Computed values

## RbNaLi6Si2O8 (C2/m), n-type carriers
HSE06 with spin–orbit coupling results
thermopower at 300 K for a doping level of 1e+18 cm⁻³: -411 μV/K
thermopower at 300 K for a doping level of 1e+19 cm⁻³: -220 μV/K
thermopower at 300 K for a doping level of 1e+20 cm⁻³: -72 μV/K

## Rb3TlO3 (P2_1/c), hole carriers
HSE06 with spin–orbit coupling results
remark: The holes are so heavy that they may hop rather than move in bands, which the calculation assumes
thermopower at 300 K for a doping level of 1e+18 cm⁻³: 751 μV/K
thermopower at 300 K for a doping level of 1e+19 cm⁻³: 552 μV/K
thermopower at 300 K for a doping level of 1e+20 cm⁻³: 353 μV/K
thermopower at 300 K for a doping level of 1e+21 cm⁻³: 148 μV/K

## ZrMo2O8 (C2/m), n-type carriers
r²SCAN with spin–orbit coupling results
thermopower at 300 K for a doping level of 1e+18 cm⁻³: -531 μV/K
thermopower at 300 K for a doping level of 1e+19 cm⁻³: -335 μV/K
thermopower at 300 K for a doping level of 1e+20 cm⁻³: -159 μV/K
thermopower at 300 K for a doping level of 1e+21 cm⁻³: -64 μV/K

## Mg3Cu2Zn2P4 (P-3m1), hole carriers
r²SCAN with spin–orbit coupling results
remark: The undoped crystal's own electrons and holes change the coefficient by 10 μV/K or more up to 10²⁰ per cm³ at 300 K, up to 10²⁰ at 600 K and up to 10²⁰ at 900 K, and the second set's often at heavier doping and lower temperature too. Those values, of which some even have their sign reversed, hang on the overlap, and on giving electrons and holes the same relaxation time. r2SCAN can close a real gap. HSE06 gives these bands a gap of 0.13 eV
thermopower at 300 K for a doping level of 1e+18 cm⁻³: -7 μV/K
thermopower at 300 K for a doping level of 1e+19 cm⁻³: -5 μV/K
thermopower at 300 K for a doping level of 1e+20 cm⁻³: 15 μV/K
thermopower at 300 K for a doping level of 1e+21 cm⁻³: 20 μV/K

## BaAg2SiTe3Se (P1), n-type carriers
r²SCAN with spin–orbit coupling results
remark: The undoped crystal's own electrons and holes change the coefficient by 10 μV/K or more up to 10¹⁸ per cm³ at 300 K, up to 10¹⁹ at 600 K and up to 10¹⁹ at 900 K, and the second set's often at heavier doping and lower temperature too. Those values, of which some even have their sign reversed, hang on the gap, and on giving electrons and holes the same relaxation time. r2SCAN usually makes a gap too narrow. HSE06 gives these bands a gap of 0.55 eV
thermopower at 300 K for a doping level of 1e+18 cm⁻³: -379 μV/K
thermopower at 300 K for a doping level of 1e+19 cm⁻³: -200 μV/K
thermopower at 300 K for a doping level of 1e+20 cm⁻³: -59 μV/K

## Sr3ZnPtO6 (R-3c), n-type carriers
HSE06 with spin–orbit coupling results
thermopower at 300 K for a doping level of 1e+18 cm⁻³: -642 μV/K
thermopower at 300 K for a doping level of 1e+19 cm⁻³: -449 μV/K
thermopower at 300 K for a doping level of 1e+20 cm⁻³: -287 μV/K
thermopower at 300 K for a doping level of 1e+21 cm⁻³: -179 μV/K

## Bi3ScSe6 (P2_1/m), hole carriers
HSE06 with spin–orbit coupling results
thermopower at 300 K for a doping level of 1e+18 cm⁻³: 482 μV/K
thermopower at 300 K for a doping level of 1e+19 cm⁻³: 287 μV/K
thermopower at 300 K for a doping level of 1e+20 cm⁻³: 110 μV/K
thermopower at 300 K for a doping level of 1e+21 cm⁻³: 34 μV/K

## AgCuIn2S4 (I-42m), hole carriers
r²SCAN with spin–orbit coupling results
remark: The undoped crystal's own electrons and holes change the coefficient by 10 μV/K or more up to 10¹⁹ per cm³ at 600 K and up to 10²⁰ at 900 K, and the second set's often at heavier doping and lower temperature too. Those values, of which some even have their sign reversed, hang on the gap, and on giving electrons and holes the same relaxation time. r2SCAN usually makes a gap too narrow. HSE06 gives these bands a gap of 1.09 eV
thermopower at 300 K for a doping level of 1e+18 cm⁻³: 556 μV/K
thermopower at 300 K for a doping level of 1e+19 cm⁻³: 366 μV/K
thermopower at 300 K for a doping level of 1e+20 cm⁻³: 192 μV/K
thermopower at 300 K for a doping level of 1e+21 cm⁻³: 75 μV/K

## ordered Hf0.5Zr0.5O2 (I4_1md), hole carriers
HSE06 with spin–orbit coupling results
thermopower at 300 K for a doping level of 1e+18 cm⁻³: 576 μV/K
thermopower at 300 K for a doping level of 1e+19 cm⁻³: 378 μV/K
thermopower at 300 K for a doping level of 1e+20 cm⁻³: 190 μV/K
thermopower at 300 K for a doping level of 1e+21 cm⁻³: 56 μV/K

## Mg2Ga2Se5 (P-3m1), electrons
HSE06 with spin–orbit coupling results
thermopower at 300 K for a doping level of 1e+18 cm⁻³: -261 μV/K
thermopower at 300 K for a doping level of 1e+19 cm⁻³: -100 μV/K
thermopower at 300 K for a doping level of 1e+20 cm⁻³: -25 μV/K

## Ba2CuO2F (R-3m), holes
r²SCAN with spin–orbit coupling results
remark: The holes are so heavy that they may hop rather than move in bands, which the calculation assumes
thermopower at 300 K for a doping level of 1e+18 cm⁻³: 845 μV/K
thermopower at 300 K for a doping level of 1e+19 cm⁻³: 647 μV/K
thermopower at 300 K for a doping level of 1e+20 cm⁻³: 448 μV/K
thermopower at 300 K for a doping level of 1e+21 cm⁻³: 249 μV/K

## Ag2ZnGeTe4 (I-4), hole carriers
HSE06 with spin–orbit coupling results
thermopower at 300 K for a doping level of 1e+18 cm⁻³: 364 μV/K
thermopower at 300 K for a doping level of 1e+19 cm⁻³: 196 μV/K
thermopower at 300 K for a doping level of 1e+20 cm⁻³: 88 μV/K
thermopower at 300 K for a doping level of 1e+21 cm⁻³: 28 μV/K

## TiO2(B) (C2/m), electrons
r²SCAN with spin–orbit coupling results
thermopower at 300 K for a doping level of 1e+18 cm⁻³: -632 μV/K
thermopower at 300 K for a doping level of 1e+19 cm⁻³: -434 μV/K
thermopower at 300 K for a doping level of 1e+20 cm⁻³: -242 μV/K
thermopower at 300 K for a doping level of 1e+21 cm⁻³: -88 μV/K

## CaPtO3 (Cmcm), n-type carriers
r²SCAN with spin–orbit coupling results
thermopower at 300 K for a doping level of 1e+18 cm⁻³: -680 μV/K
thermopower at 300 K for a doping level of 1e+19 cm⁻³: -482 μV/K
thermopower at 300 K for a doping level of 1e+20 cm⁻³: -287 μV/K
thermopower at 300 K for a doping level of 1e+21 cm⁻³: -114 μV/K

## Cs2AgNbS4 (Fddd), n-type carriers
r²SCAN with spin–orbit coupling results
thermopower at 300 K for a doping level of 1e+18 cm⁻³: -688 μV/K
thermopower at 300 K for a doping level of 1e+19 cm⁻³: -490 μV/K
thermopower at 300 K for a doping level of 1e+20 cm⁻³: -292 μV/K
thermopower at 300 K for a doping level of 1e+21 cm⁻³: -110 μV/K

## Ca2TiO4 (I4/mmm), holes
r²SCAN with spin–orbit coupling results
thermopower at 300 K for a doping level of 1e+18 cm⁻³: 629 μV/K
thermopower at 300 K for a doping level of 1e+19 cm⁻³: 431 μV/K
thermopower at 300 K for a doping level of 1e+20 cm⁻³: 240 μV/K
thermopower at 300 K for a doping level of 1e+21 cm⁻³: 87 μV/K